Calculated properties

1. Cu3In in I4/mmm: PET-MAD-S 1.6 (machine-learned potential) volume 14 Å³ per atom
2. PbSnS2 in Amm2, no. 38: rVV10 calculated band gap 0.7 eV [observed: PbSnS2 (Pnma): optical gap 1.05 eV]
3. Y3LuO6 in P3m1: DFT-PBEsol elastic constant C13 103.4 GPa, elastic constant C33 185.3 GPa, elastic constant C44 87.29 GPa, Poisson's ratio (Hill average) 0.354, longitudinal speed of sound in a polycrystal 5.676 km/s, transverse speed of sound in a polycrystal 2.698 km/s
4. aluminum antimonate in Cmmm, no. 65, lattice fixed to that of AlAsO4: mBJ calculated band gap 5.2 eV